With ωB97M-V//r2SCAN+rVV10, we obtain for the reaction Hf* + 4 F* + 2 HNMe2(g) → HfF2(NMe2)2(g) + 2 HF(g) at the added Hf atom (originally bonded to 6 F) on HfF4(100) with one added HfF4 unit (1.52 nm² cell) (remark: r2SCAN+rVV10 missed its lab check on which materials etch) a total reaction energy per atom removed of 4.41 eV. With RPBE on rescaled r2SCAN geometries, we obtain for cleavage through a sheet of Ru on Cu sites in the (111) plane of Cu in Fm-3m (6.03 Ru per nm² or 1 per 3 primitive cells of the plane, neutral cell, cut between atomic planes 2.06 Å apart) (remark: not checked against measurements; may be of another magnetic state) a change in rigid work of separation per Ru atom relative to the pure crystal of 0.28 eV, a peak cohesive stress in unrelaxed cleavage, approximated by the stress at r2SCAN's peak-stress opening of 20.1 GPa and a relative change in peak traction compared with the pure crystal, estimated at the r2SCAN peak opening of 16.2 %. With HSE06 + a hydrogenic model with r2SCAN's band mass, we obtain for C on P's site in Ga3AlP4 in P-43m (an ordered alloy) (remark: not checked against measurements) a transition level ε(0/-1) measured from the VBM of 0.08 eV and a transition level ε(0/-1) measured down from the CBM of 2.21 eV. With HSE06, we obtain for an aluminum–gallium defect pair (Al_Sn–Ga_Sn) in rutile SnO₂ (charge -1, spin 1/2, about Cs symmetry, nucleus: Al with 6 O at 1.87 to 2.09 Å, part of the defect, 2.09 Å from the atom with the most spin) a ²⁷Al C_Q of -3.25 MHz, a η_Q of 0.23, a N↑ − N↓ in the atom's Voronoi cell of -0.007 electrons, an integrated s spin density inside the atomic PAW sphere of -0.002 electrons, an atomic p spin population ρ_p (PAW sphere) of -0.003 electrons and a d contribution to the site's PAW-sphere spin magnetisation of -0.002 electrons. Calculations on Ni on Al's site paired with one Al vacancy in Al3Ni in Pnma with r2SCAN (remark: this method missed its lab check on diffusion in compounds; its lowest form is Ni vacancy plus 2 × Ni on Al's site; a lower path may exist; the path runs obliquely to this direction) yield a migration barrier along b of 1.11 eV, an E_f + E_m for diffusion along [010], stoichiometric crystal at 300 °C of 3.57 eV, a b-direction migration barrier E_m (reference: lowest metastable intermediate on the path) of 1.02 eV and an E_sp − E_unrec (∥ b), saddle point minus unreconstructed defect of 1.02 eV. With HISS, we obtain for Cu on Ga's site near the interface of amorphous Al2O3 on amorphous InGa3Zn2O8 (0.4 Å into the amorphous InGa3Zn2O8 from interface 1, at a site bonded to 4 O) (remark: one site in one model; the glass itself may hold the carrier; not converged with the cell's size) a Fermi level above the amorphous InGa₃Zn₂O₈ VBM at which charge states -1 and -2 have equal formation energy of 3.22 eV. With ωB97M-V/SMD//B3LYP-D4, we obtain for the aqueous oxidation of the Si(OH)-Si back bond at a corner site of an H-capped Si10 cluster modelling silicon (111), by H₂O₂ with NH₃ (3 additional explicit water molecules, 1 M preassociated etchant, stepwise oxidation) (remark: this method missed its lab check; no saddle was found, so a constrained structure stands in for it) an electronic energy of TS2 (Si–Si bond cleavage) relative to separated reactants of -12.9 kJ mol⁻¹ and an electronic energy of the third transition state relative to the separated reactants (Si-O forms, O-O breaks and H transfer) of -3.5 kJ/mol. Calculations on one impact of a neutral 50 eV Kr atom on (2×1)-reconstructed Si₀.₅Ge₀.₅(100) surface with every dimer atom capped by a single Cl (straight down the normal, aimed 0.53 Å off the Cl atom sitting 2.0 Å above the top and 1.22 Å off the Ge atom at the top, slab at 0 K, depth measured downward from the host's highest atom, negative above) with r2SCAN molecular dynamics (remark: one trajectory, not a mean) yield a nearest-neighbor distance of the projectile at t = 0.8 fs of 3.80 Å, a nearest-neighbor distance of the projectile at t = 6.7 fs of 3.18 Å, a nearest-neighbor distance of the projectile at t = 12.6 fs of 2.56 Å, a nearest-neighbor distance of the projectile at t = 18.6 fs of 1.99 Å, a nearest-neighbor distance of the projectile at t = 25.3 fs of 1.62 Å and a nearest-neighbor distance of the projectile at t = 26.4 fs of 1.61 Å. With r2SCAN, we obtain for Ir (fcc) Σ=3 asymmetric tilt boundary, GB planes (11 11 1̄)/(115), rotation axis [11̄0] (remark: this method missed its lab check) an excess energy of the grain boundary per unit area of 1.186 J/m^2. With HSE06, we obtain for Ca on Mo's site in 2H-MoTe2 in P63/mmc (with the pure elements as reservoirs) (remark: a lower state may be missing; a hybrid suits this metal reservoir poorly; not checked against measurements) a defect formation energy of the -3 charge state for E_F at the valence band edge of 3.41 eV. With PBE0-D3(BJ)//ωB97X-D3(BJ), we obtain for the product complex of the gas-phase oxygen transfer NbHCp2 + N2O → NbH(O)Cp2 + N2 (spin triplet) (remark: not checked against measurements) a H − H(separated reactants) at 298 K of -139.2 kJ mol⁻¹. With r2SCAN, we obtain for antipolar Pbca-Hf₀.₇₅Zr₀.₂₅O₂ with 3.12% of the host cations replaced by magnesium and 1.56% of the oxygen sites left vacant to compensate (zero external stress, random alloy modelled by one Hf₂₃Zr₈MgO₆₃ SQS) (remark: not checked against measurements) an E − E_Pca2_1 of -14.3 meV per formula unit. Calculations on a freestanding 0.74 nm thick membrane with (111) surface orientation, made of Mo₃Si in No. 223 (11 atomic layers, symmetric Si termination) with PBEsol on rescaled r2SCAN geometries (remark: this method missed its lab check on elements' work functions) yield a workfunction ϕ of 4.38 eV. Calculations on an iron dopant on a hafnium site (Fe_Hf) in hafnon (HfSiO₄) (charge +1, spin 7/2, about C1 symmetry, nucleus: Hf with 8 O at 2.06 to 2.30 Å, 3.84 Å from the atom with the most spin) with HSE06 (remark: hardly checked against measurements for such a metal; the isotropic part lacks core polarization) yield an isotropic component of the ¹⁷⁷Hf hyperfine tensor of -2.50 MHz and a ¹⁷⁷Hf anisotropic hyperfine parameter b (A∥ = a + 2b) of -0.12 MHz. Calculations on the aqueous cleavage of the Si-O bond of Si(OH)3-OSi(OH)3 (a cluster model of SiO2) by HF (no further explicit waters, etchant at 1 mol/L, associative path) with DLPNO-CCSD(T)/CBS//B3LYP-D4 plus ωB97M-V/SMD solvation (remark: this method missed its lab check) yield a Gibbs free energy of activation ΔG‡ at 25 °C for the greatest climb from the reactants or any previously reached minimum of 102.6 kJ mol⁻¹ and a common logarithm of the transition-state theory (TST) rate per bond per second in 1 molar etchant at 25 °C of -5.2. With HSE06 (relaxed in HSE06) + transition-state theory with r2SCAN prefactors, we obtain for a V_O filled by two H in amorphous In-Ga-Zn-O, In:Ga:Zn = 3:1:2 (mean of the values at the individual sites) (remark: a learned potential made the glass; not checked against measurements; a larger cell would probably lower r2SCAN's barrier at most sites) a log10 rate constant (s⁻¹) for the lowest-barrier formation of H₂ from two metal-bound H, q = 0, T = 100 °C of -2.1, a log10 rate constant (s⁻¹) for the lowest-barrier formation of H₂ from two metal-bound H, q = 0, T = 250 °C of 2.1 and a log10 rate constant (s⁻¹) for the lowest-barrier formation of H₂ from two metal-bound H, q = 0, T = 400 °C of 4.5. Calculations on a silicon–silicon defect pair (Si_Ga–Si_Ga) in GaP (charge +1, spin 1/2, about C2v symmetry, nucleus: P with 1 Si at 2.27 Å and 3 Ga at 2.37 to 2.39 Å, 2.27 Å from the atom with the most spin, mean of 2 alike) with r2SCAN on HSE06 geometries (remark: the isotropic part lacks core polarization) yield an A_iso(³¹P) of 249 MHz and an axial hyperfine parameter b of phosphorus-31 (with A∥ = a + 2b) of 13.6 MHz. Calculations on a germanium–magnesium defect pair (Ge_Zr–Mg_Zr) in monoclinic ZrO₂ in No. 14 (charge -2, atom: O with 1 Ge at 1.83 Å, 1 Mg at 2.12 Å and 1 Zr at 2.12 Å, 1.8 Å from the defect) with r2SCAN yield an O Bader charge q (ground state) of -1.35 e and a Bader charge difference Δq of O (defective minus pristine crystal) of -0.05 e. With RPBE ΔSCF on r2SCAN+rVV10 geometries, we obtain for an I atom (bonded to Si, and to Si of the surface) of intact adsorbed SiI4 on clean (010)-oriented NiSi surface (Pnma convention, b shorter than a and c) (areal coverage of 0.89 per square nanometer) (remark: not checked against measurements; the thin slab distorts; the surface is metastable, as it has a lower form; partly dissociated, with a bond stretched by over 18%; at best metastable, as a reacted form is lower) an I 3d5/2 binding energy shift relative to I bonded to Si in gas-phase SiI₄ (work function of the adsorbate-free surface added) of -2.04 eV. With optB86b-vdW on r2SCAN geometries, we obtain for a vanadium dopant on a silicon site in RuSi in No. 221 (remark: not checked against measurements; the lone guest isn't fully relaxed; a moment differs between the k-meshes) a defect formation energy of dissolved V, chemical potentials fixed by bulk V and bulk Si of 0.53 eV. With RPBE at r2SCAN's lattice, we obtain for a beryllium–vacancy defect pair (Be_Al–v_N) in AlN (charge -1, Cs symmetry, atom: the defect's Be, with 3 N as neighbours) an Einstein frequency along the stiffest axis (all other atoms fixed) of 675 cm-1. Calculations on a tin dopant on a carbon site (Sn_C) in 3C-SiC in No. 216 (q = +3, S = 3/2, without phonon–carrier scattering, n_def = 1×10²⁰ cm⁻³) with r2SCAN + T-matrix and Boltzmann transport (remark: this method missed its lab check on dopants that give free carriers; the defect's scattering is probably a little low; leaves out scattering by the defect's spin or reorientation; may not be converged in the phonon mesh) yield a phononic thermal conductivity k_ph at 200 K of 220 W m-1 K-1, a phononic thermal conductivity k_ph at 400 K of 147 W m-1 K-1 and a phononic thermal conductivity k_ph at 600 K of 112 W m-1 K-1. With HSE06, we obtain for an N atom (bonded to 1 H at 1.01 Å, 1 Al at 1.90 Å and 2 Ga at 1.95 Å; bonded to the added H; 1.5 Å into the Al0.25Ga0.75N from the interface at the metal face (0001) of Al0.25Ga0.75N) at interstitial H (charge +1; 1.4 Å into the Al0.25Ga0.75N from the interface at the metal face (0001) of Al0.25Ga0.75N) in a stack of polar-oriented Al₀.₂₅Ga₀.₇₅N with Si₃N₄ overlayers (remark: one small model of the interface) a ground-state N partial charge from intrinsic atomic orbitals of -0.86 e. Calculations on an O vacancy near the interface of SiO2 on the polar faces of Al0.25Ga0.75N (5.9 Å into the amorphous SiO2 from interface 1, the metal face, (0001), of Al0.25Ga0.75N against SiO2, total charge 0, reaction: among the atoms of Si-Si + H2, a step that breaks H-H and forms Si-H and Si-H) with HISS + transition-state theory with a kT/h prefactor (remark: one path at one site in one model; a more direct path may be much lower; may include a change elsewhere in the stack; not checked against measurements) yield a log10 of the backward rate constant in s⁻¹, including ZPE correction, at 125 °C of -47.5 and a log10 of the backward rate constant in s⁻¹, including ZPE correction, at 400 °C of -22.6. With rev-vdW-DF2, we obtain for a bilayer of GaSe-type Ga2SeTe (Te-Ga-Ga-Se from the bottom) on ZrSe2 midway between AbC AbbA and AbC BccB stacking (stacking sequence read from the bottom up, capital letters denote anions, lattice-matched by strain) (remark: not checked against measurements; rough, as the gap is nearly or fully closed) a potential step (top vacuum minus bottom vacuum) of 6.2 mV. With binary-encounter-Bethe (BEB) theory on G0W0 levels//ωB97X-D3(BJ), we obtain for gaseous Pd(CO)2 (name: dicarbonylpalladium) (remark: not checked against measurements) a total electron-impact ionization cross section Q_ion(10 eV) of 0.385 Å², a total electron-impact ionization cross section Q_ion(12 eV) of 1.32 Å², a total electron-impact ionization cross section Q_ion(15 eV) of 2.59 Å², a total electron-impact ionization cross section Q_ion(20 eV) of 4.86 Å², a total electron-impact ionization cross section Q_ion(30 eV) of 8.50 Å² and a total electron-impact ionization cross section Q_ion(50 eV) of 11.7 Å². Calculations on a Ga atom (bonded to 5 O; 3.76 Å from the defect) at an O vacancy holding one H (charge -1; as H on metal; the missing O was bonded to 2 In and 1 Ga; nearest metals In at 1.8 Å, In at 1.8 Å, Ga at 2.1 Å, In at 3.1 Å and Ga at 3.2 Å) in amorphous multicomponent oxide with In, Ga and Zn cations in a mole ratio of 4:2:3 with r2SCAN (remark: not checked against measurements; a learned potential made the glass; it may ionize in a larger cell; metals trap two of the electrons, and in HSE06 such forms are almost never as stable as charge +1; without the cell's charged background, about 0.2 eV higher per unit of positive charge; with the core hole its sign may differ) yield a Ga 1s binding energy shift in the initial-state approximation, relative to the Ga mean in the pristine film of -0.27 eV and a ΔE_B(Ga 1s, initial state) with respect to the same site in the defect-free cell of -0.01 eV. With RPBE//r2SCAN+rVV10, we obtain for the etch step (*N)2(*NH)Sn(NH2) + HF(g) → (*N)2(*NH)SnF + NH3(g) (HF replacing NH2; Sn in place of the reacting Si atom) on NH₂/NH-terminated β-Si₃N₄(0001) (6.0 NH₂/nm², 6.0 NH/nm²) (A_cell = 1.50 nm²) (remark: not checked against measurements) an energy of adsorption before reaction (negative = favourable) of -0.57 eV, an overall reaction energy (isolated reactants to isolated products) of -0.82 eV, a reaction energy before product desorption (relative to isolated reactants) of -0.57 eV and an energy required to desorb the volatile reaction product of -0.25 eV. Calculations on one additional Cl atom incorporated in an amorphous Al₆₀Ti₄₀ matrix (no ZPVE, mean of per-cell values) with PBEsol on rescaled r2SCAN geometries (remark: not checked against measurements; a site's energy may be too low, if the glass itself settled; a most stable site has a host atom moved to another place, and a lower one may have been missed; the glass itself settled at a site, which makes this unsure; a learned potential made the glass) yield a solution energy per atom at the energetically most favourable site, relative to Cl₂(g) of -0.91 eV. Calculations on a surface Co atom (bonded to H and 9 Co; level with the adsorbate-free surface's top heavy atom; one of 2 alike) beside reacted SiH3Cl (split into ClH2Si (on Co) and H (on Co)) on uncovered (0001) face of cobalt (areal coverage of 1.19 per square nanometer) with r2SCAN on r2SCAN+rVV10 geometries (remark: other products may be lower) yield a ground-state q_Bader(Co) of 0.07 e, a q_Bader(Co) with the core hole (hole charge included) of -0.05 e, a ground-state spin moment on the cobalt atom of 1.82 μB and a local spin moment of Co in the presence of the core hole of 0.47 μB. Calculations on a scandium–copper defect pair (Sc_Hf–Cuᵢ) in m-HfO₂ (charge -1, spin 1/2, about C1 symmetry, nucleus: Cu with 3 O at 1.94 to 2.27 Å, 1 Sc at 2.58 Å and 3 Hf at 2.58 to 2.75 Å, part of the defect and with the most spin) with r2SCAN on HSE06 geometries (remark: not checked against measurements; this charge is never the stable one) yield a nuclear quadrupole coupling constant e²qQ/h of ⁶³Cu of -43.2 MHz. Calculations on an ordered monolayer of the thiol C7H8S (R-SH → RS* + ½ H2, R = benzyl) on clean Rh(111) single-crystal surface (coverage 4.02 molecules nm⁻², 2 per surface cell) with BEEF-vdW on rev-vdW-DF2 geometries (remark: this kind of calculation missed its lab check; such changes were mostly too negative) yield a coating-induced work function change of -1.39 eV.